Q: What does PBEsol give for BiCuRb₂Cs₃Sb (#160) (at 2 GPa)?
A: The directionally averaged hole effective mass (harmonic mean) is 0.884 m_e.

Task: estimate the PBEsol result for Al₆N₅P (#146).
Answer: directionally averaged hole effective mass (harmonic mean) 0.867 m_e, VRH shear modulus G 92.75 GPa, VRH Young's modulus 234.9 GPa, elastic tensor component C11 310.5 GPa and elastic tensor component C12 119.5 GPa

Q: What does mBJ give for the thallium titanium oxide Tl₂Ti₂O₇ (#12)?
A: The directionally averaged hole effective mass (harmonic mean) is 1.706 m_e.

Task: estimate the rSCAN result for the yttrium scandium indium nitride YSc₃In₂N₆ (#38) (remark: doubtful).
Answer: directionally averaged hole effective mass (harmonic mean) 0.747 m_e

Q: What does PBEsol give for the strontium calcium scandium oxide SrCaSc₄O₈ (#38) (on the lattice of SrCaY4O8)?
A: The directionally averaged hole effective mass (harmonic mean) is 1.348 m_e.

Task: estimate the LDA result for the lead zirconium oxide PbZrO₃ (#167) (+4.5% shear strain between [1-100] and [0001]) (remark: doubtful).
Answer: directionally averaged hole effective mass (harmonic mean) 0.780 m_e

Task: estimate the TASK result for the yttrium gallium oxide YGaO₃ (#99) (remark: doubtful).
Answer: directionally averaged hole effective mass (harmonic mean) 1.005 m_e

Q: What does MS0 give for C₉H₉ClO₃ (#4) (at 0.5 GPa)?
A: The directionally averaged hole effective mass (harmonic mean) is 2.441 m_e.